{"formula": "MgAu5Ag2", "sg": "I4/mmm", "case": "+1.5% biaxial strain in the (100) plane", "xc": "LAK", "average DOS within approximately ±0.2 eV of the Fermi level [states/eV per atom]": 0.263}
{"formula": "Sc3Zn2In", "sg": "#123", "xc": "LDA", "average DOS within approximately ±0.2 eV of the Fermi level [states/eV per atom]": 0.841}
{"formula": "TiNiAl6", "sg": "C2/m", "xc": "LDA", "average DOS within approximately ±0.2 eV of the Fermi level [states/eV per atom]": 0.418}
{"formula": "Rh4NiCu", "sg": "P3m1", "case": "-2.4% uniaxial strain along [0001]", "xc": "WC", "average DOS within approximately ±0.2 eV of the Fermi level [states/eV per atom]": 1.502, "spin polarization near EF [%]": -1.98, "largest single-site spin moment (m_max) [μ_B]": 0.691}
{"formula": "Pd3InSn2", "sg": "#187", "case": "at 2 GPa", "xc": "LAK", "average DOS within approximately ±0.2 eV of the Fermi level [states/eV per atom]": 0.419}
{"formula": "Ti2CoSb", "sg": "#11", "xc": "optPBE-vdW", "average DOS within approximately ±0.2 eV of the Fermi level [states/eV per atom]": 0.860}
{"formula": "U3Si", "sg": "I4/mmm", "case": "started as Fmmm", "xc": "MS-PBEl", "average DOS within approximately ±0.2 eV of the Fermi level [states/eV per atom]": 1.977}
{"formula": "gray arsenic", "sg": "#166", "xc": "r2SCAN+rVV10", "remark": "doubtful: the k-mesh, or the interpolation on it, may be too coarse", "average DOS within approximately ±0.2 eV of the Fermi level [states/eV per atom]": 0.082}
{"formula": "V7Ru", "sg": "I4/mmm", "case": "-4.5% uniaxial strain along [001]", "xc": "r2SCAN", "average DOS within approximately ±0.2 eV of the Fermi level [states/eV per atom]": 0.951, "E(ε) − E(0) [meV/atom]": 20.07, "longitudinal stress in uniaxial tension (+) or compression (−) [GPa]": -11.16}
{"formula": "TiMo2S2Se4", "sg": "#156", "case": "-1% uniaxial strain along [1-100]", "xc": "HSE06+D3(BJ)", "average DOS within approximately ±0.2 eV of the Fermi level [states/eV per atom]": 0.119}
{"formula": "BaRh3Pb2", "sg": "#191", "case": "on the lattice of BaRh3Sn2", "xc": "r2SCAN-L", "average DOS within approximately ±0.2 eV of the Fermi level [states/eV per atom]": 0.357}
{"formula": "YGa3", "sg": "#221", "case": "-1% biaxial strain in the (001) plane", "xc": "LAK", "average DOS within approximately ±0.2 eV of the Fermi level [states/eV per atom]": 0.389, "avg. Fermi velocity vF [10⁵ m/s]": 7.597}